First-principles data

Cs3PtGa2Sb3 (space group No. 189) by HSE06+D3 => total magnetic moment per atom 0.00 μB/atom
Zr3TiO4S4 (space group P4mm) by hybrid DFT (HSE06) => total magnetic moment per atom 0.00 μB/atom
Cu6V2SeS7 (space group No. 160) by r2SCAN+rVV10 => total magnetic moment per atom 0.00 μB/atom
Ca3BSb (space group No. 221) by DFT (r2SCAN) => total magnetic moment per atom 0.00 μB/atom
Cd4Te3Se (space group No. 215) by r2SCAN+rVV10, harmonic => one-dimensional root-mean-square displacement of tellurium at 298 K from dispersion-corrected r2SCAN 0.133 Å
CuBO2 (space group No. 119), temperature: 300, grain: 20, mass of: B, mass: 27.0 by Boltzmann equation in r2SCAN+U, with B's mass set to 27 => κl,avg (300 K, BTE, r2SCAN+U, mass of one element modified) 80.46 W m⁻¹ K⁻¹, largest eigenvalue of the κl tensor at 300 K (Peierls–Boltzmann equation, r2SCAN+U, mass of one species rescaled) 94.09 W m⁻¹ K⁻¹, minimum over directions of the lattice thermal conductivity κl at 300 K from r2SCAN+U Boltzmann transport with mass substitution on one element 53.20 W m⁻¹ K⁻¹, ratio of highest to lowest directional lattice thermal conductivity at 300 K from the Boltzmann transport equation with r2SCAN+U and a modified atomic mass for one element 1.77, directionally averaged lattice thermal conductivity of the isotopically pure crystal at 300 K from the Boltzmann transport equation using r²SCAN+U, with an altered atomic mass for one element 88.08 W m⁻¹ K⁻¹, mean relative phonon linewidth at 300 K (BTE, r2SCAN+U, one element's mass changed) 0.64 %
Bi2O2(SO4) (space group No. 15), (111) facet by DFT (r2SCAN) => E_surf 0.46 J/m^2
LaIr2B2 (010) (space group No. 70) by DFT (r2SCAN) => vacuum work function 3.98 eV
Zr3O2 (space group No. 38) by DFT (r2SCAN) => calculated bandgap 0.00 eV
MgCd3Sb8 (space group No. 21), temperature: 300 by r2SCAN+rVV10 => highest principal lattice thermal conductivity (LTC) at 300 K from an r2SCAN phonon BTE calculation 1.90 W m⁻¹ K⁻¹, direction-averaged phonon thermal conductivity of the isotopically pure crystal at 300 K from the Boltzmann transport equation with r2SCAN 1.46 W m⁻¹ K⁻¹, relative weight of four-phonon processes in the scattering of heat-conducting phonons at 300 K (r2SCAN Boltzmann transport) 14.0 %, thermal-conductivity-weighted median phonon mean free path at 300 K from r2SCAN BTE calculations 55.2 nm, lattice thermal conductivity along the a axis at 300 K from the Boltzmann transport equation with r2SCAN 1.15 W m⁻¹ K⁻¹, phonon thermal conductivity along b at 300 K from r²SCAN Boltzmann transport calculations 1.30 W m⁻¹ K⁻¹
hexagonal tantalum disilicide (11-20) by r2SCAN+rVV10 => E_surf 2.56 J/m^2
Ni5GeO4(BO3)2 (space group No. 62) by r2SCAN+U => V/N 9.3 Å^3/atom
TlYTe2 (space group R-3m), carriers: electrons by full matrix elements in PBEsol, on HSE06's bands => μn computed using full matrix elements 36 cm²/Vs
MnPdO4 (space group No. 43), gap: HSE06, wavelength: 193, thickness: 500 by r2SCAN+U => calculated Kane parameter Ep for the transition across the lowest direct bandgap 0.01 eV
Ti3Ru3P2S (space group P-6), spin-orbit: if heavy by DFT (r2SCAN) => Allen-Dynes logarithmic average frequency ωln (r2SCAN, any SOC correction included) 15.3 meV, defect-free London length λL calculated with r2SCAN, including the spin-orbit correction if any 130 nm, clean-limit coherence length (r2SCAN, with any SOC correction) 50 nm, r2SCAN Fermi-surface spread of the superconducting gap Δk, including any spin-orbit correction 40 %, λ × mean-squared phonon energy from r2SCAN (SOC correction included, if any) 281 meV²
Sc3Zn2Al6Ge (space group Pmmm), (112) surface by DFT (PBEsol) => vacuum work function 4.11 eV
calcium copper titanium oxide (space group No. 204) by r2SCAN+U => calculated bandgap 1.90 eV; vs experiment: band gap 2.0 eV (photocatalyst sample)
Ni3GeO6 (space group R-3), double counting: following, bands: r2scan, kelvin: 600, wavelength: 633 by r2SCAN+DMFT at 600 K with no U on the anions, paramagnetic, at long wavelengths => long-wavelength index of refraction from dynamical mean-field theory 2.95
Na6LaSb3 (space group No. 166), temperature: 900, bands: hse06, doping: 19 by r2SCAN's bands fitted to HSE06's (with spin-orbit coupling) => Eg used (HSE06+SOC, < 0 for band overlap) 0.93 eV
KAgV2Te2O12 (space group No. 147) by hybrid DFT (HSE06) => 300 K lattice thermal conductivity (LTC) along a from the Peierls–Boltzmann equation using HSE06 1.87 W m⁻¹ K⁻¹, κ_lat along the b axis at 300 K from the phonon Boltzmann equation in HSE06 1.87 W m⁻¹ K⁻¹, lattice thermal cond. κ_latt ∥ c (T = 300 K, HSE06, Boltzmann eq.) 0.43 W m⁻¹ K⁻¹, phonon mean-free-path at a normalised accumulated thermal conductivity of 0.5 at 300 K (Peierls–Boltzmann equation, HSE06) 3.8 nm, direction-averaged LTC in the isotopically pure limit at 300 K (phonon BTE at the HSE06 level) 1.39 W m⁻¹ K⁻¹, four-phonon scattering fraction for heat-carrying phonons at 300 K (BTE, HSE06) 11.3 %
clinocervantite (antimony dioxide), (100) facet by r2SCAN+rVV10 => E_surf 0.79 J/m^2
Sc2Cd2O (space group No. 227) by r2SCAN+rVV10 => V/N 19.8 Å^3/atom
CuAu3Ga2Al2Te8 (space group No. 3) by DFT (r2SCAN) => V/N 29.3 Å^3/atom
Au2Be (space group No. 139), spin-orbit: if heavy by Eliashberg theory (on r2SCAN's linear response, with PBEsol's spin-orbit correction) => isotropic Eliashberg Tc 1.1 K, anisotropic Migdal–Eliashberg critical temperature Tc (r²SCAN, SOC-corrected where applicable) 1.2 K, electron-phonon interaction constant λ 0.55, Allen-Dynes logarithmic average frequency ωln (r2SCAN, any SOC correction included) 10.5 meV, Sommerfeld coefficient γ (r2SCAN, SOC-corrected where applicable) 2.72 mJ/(mol K²), defect-free London length λL calculated with r2SCAN, including the spin-orbit correction if any 30 nm
CuBe3GaO5 (space group P3m1) by hybrid DFT (HSE06) => calculated bandgap 3.06 eV
dititanium trioxide (space group No. 12) by DFT (r2SCAN) => bulk modulus B0 193 GPa; vs experiment: Ti2O3 (α-Al2O3 type, R-3c): bulk modulus 206.44 GPa (296 K, isothermal, Hill average of single-crystal constants, ultrasonic pulse)
KTlMoO4 (space group No. 12) by r2SCAN+rVV10 => ρ 5.26 g/cm3, ΔE vs. competing phases 1 meV atom⁻¹, cohesive energy per atom 4.94 eV/atom
HgCdZn2S4 (102) (space group No. 121) by DFT (r2SCAN) => E_surf 0.41 J/m^2
Ba2Sc2O4(CO3) (space group No. 164) by DFT (r2SCAN) => ρ 4.58 g/cm3, ΔE vs. competing phases 141 meV atom⁻¹, cohesive energy per atom 6.28 eV/atom
CsAlSn4Ge (010) (space group No. 43) by DFT (r2SCAN) => E_surf 0.43 J/m^2
Ba3Ti3O6(BO3)2 (space group No. 157) by DFT (r2SCAN) => ρ 4.95 g/cm3, ΔE vs. competing phases 12 meV atom⁻¹, cohesive energy per atom 6.55 eV/atom
Lu2Cu4O5 (space group No. 11) by r2SCAN with independent particles and HSE06's gap => ion-clamped dielectric constant within the independent-particle approximation (IPA) 4.94, photovoltaic efficiency limit for an absorber thickness of 500 nm 9.5 %, α(589 nm) 0.15 per μm